{"formula": "Ni₂CuSn", "sg": "No. 38", "case": "+3.38% shear, axes [010] and [001]", "xc": "GGA-PBE", "density of states within about 0.2 eV of the Fermi energy [states/eV per atom]": 0.626, "elastic strain energy [meV/atom]": 2.173, "stress in shear [GPa]": 1.612}
{"formula": "ZrTa2B3", "sg": "P-3m1", "case": "on the lattice of ZrTa2C3", "xc": "GGA-PBE", "density of states within about 0.2 eV of the Fermi energy [states/eV per atom]": 0.239}